Calculated properties

Crystal & Space group & Case & Method & Remark & ¹⁴N Fermi contact hyperfine constant [MHz] & Nitrogen-14 anisotropic hyperfine parameter (A∥ − a)/2 [MHz] & e²Qq/h (¹⁴N) [MHz] & net unpaired spin inside the atomic Voronoi polyhedron [electrons] \\
\hline
β-Si3N4 & P63/m & vacancy of N next to interstitial H, charge -1, spin 1/2, on the N site with 3 Si at a mean 1.74 Å, about C1 symmetry, nucleus: N with 3 Si at 1.71 to 1.77 Å, 3.91 Å from the atom with the most spin & DD-PBE0 on HSE06 geometries & this charge is never the stable one & 24.5 & 1.92 & -2.50 & 0.042 \\